At the r2SCAN+D3(BJ) level, a sheet of SnO (Pmn21) (1 layer) shows an average distance from each atom to its closest neighbor of 2.118 Å, a thickness d from the bottommost to the topmost atom of 2.644 Å, an a-axis length of 3.332 Å and a lattice constant b of 4.011 Å.
At the PBE level, a (110)-oriented surface of WMo3 (P4/mmm) (4.5 Å thick layer) shows an average distance from each atom to its closest neighbor of 2.575 Å, a slab thickness d between the centres of the outermost atoms of 2.080 Å and a minimum atomic pair distance r_min of 2.574 Å.
According to r2SCAN, a (110)-oriented surface of half-Heusler TaFeSb (6.3 Å thick layer) (remark: doubtful) has an average distance from each atom to its closest neighbor of 2.483 Å, a slab thickness d between the centres of the outermost atoms of 4.484 Å and a minimum atomic pair distance r_min of 2.428 Å.
According to PBE, a (010)-oriented surface of NiSb2 (Pnnm) (9.6 Å thick layer) has an average distance from each atom to its closest neighbor of 2.519 Å, a slab thickness d between the centres of the outermost atoms of 8.125 Å and a minimum atomic pair distance r_min of 2.478 Å.
At the rev-vdW-DF2 level, a sheet of Sn2AsBr (Pmn21) (2 layers) shows an average distance from each atom to its closest neighbor of 2.778 Å, a thickness d from the bottommost to the topmost atom of 20.75 Å and a mean interlayer d-spacing of 11.51 Å.
According to PBE, a (11-20)-oriented surface of In2AsSb (P3m1) (6.8 Å thick layer) has an average distance from each atom to its closest neighbor of 2.709 Å, a slab thickness d between the centres of the outermost atoms of 5.225 Å and a minimum atomic pair distance r_min of 2.637 Å.
According to r2SCAN, the (111) surface of Cs2SeBr6 (Fm-3m) (18.5 Å film) has an average distance from each atom to its closest neighbor of 2.865 Å, a slab thickness d between the centres of the outermost atoms of 15.59 Å and a minimum atomic pair distance r_min of 2.584 Å.
According to r2SCAN+D3(BJ), a sheet of Hf3TiS8 (P2/m) (thickness of 2 layers) has an average distance from each atom to its closest neighbor of 2.481 Å, a thickness d from the bottommost to the topmost atom of 8.756 Å and a mean interlayer d-spacing of 5.847 Å.
According to PBE, a (110)-oriented surface of TiNi2Al (Fm-3m) (6.3 Å thick layer) has an average distance from each atom to its closest neighbor of 2.471 Å, a slab thickness d between the centres of the outermost atoms of 4.211 Å and a minimum atomic pair distance r_min of 2.423 Å.
According to PBEsol, a (001)-oriented surface of tetragonal scheelite BiVO4 (5.8 Å thick layer) has an average distance from each atom to its closest neighbor of 1.809 Å, a slab thickness d between the centres of the outermost atoms of 4.567 Å and a minimum atomic pair distance r_min of 1.654 Å.
According to PBEsol, the (110) surface of rutile TiO2 (P42/mnm) (6.5 Å film) has an average distance from each atom to its closest neighbor of 1.850 Å, a slab thickness d between the centres of the outermost atoms of 5.981 Å and a minimum atomic pair distance r_min of 1.774 Å.
At the PBE+D3(BJ) level, a sheet of WMoTe4 (Pmn2_1) (thickness of 3 layers) shows an average distance from each atom to its closest neighbor of 2.740 Å, a thickness d from the bottommost to the topmost atom of 17.69 Å and a mean interlayer d-spacing of 6.771 Å.
According to PBE, a (001)-oriented surface of CrB (Cmcm) (8.7 Å thick layer) (remark: doubtful) has an average distance from each atom to its closest neighbor of 1.942 Å, a slab thickness d between the centres of the outermost atoms of 7.284 Å and a minimum atomic pair distance r_min of 1.746 Å.
According to PBEsol, a (11-20)-oriented surface of MoP (P-6m2) (11.2 Å thick layer) has an average distance from each atom to its closest neighbor of 2.408 Å, a slab thickness d between the centres of the outermost atoms of 9.893 Å and a minimum atomic pair distance r_min of 2.357 Å.
At the r2SCAN+rVV10 level, a sheet of rhombohedral CrBr3 (thickness of 2 layers) shows an average distance from each atom to its closest neighbor of 2.504 Å, a thickness d from the bottommost to the topmost atom of 9.019 Å and a mean interlayer d-spacing of 6.147 Å.
According to PBEsol, the (10-10) surface of Mn2P (P-62m) (5.2 Å film) has an average distance from each atom to its closest neighbor of 2.268 Å, a slab thickness d between the centres of the outermost atoms of 3.809 Å and a minimum atomic pair distance r_min of 2.236 Å.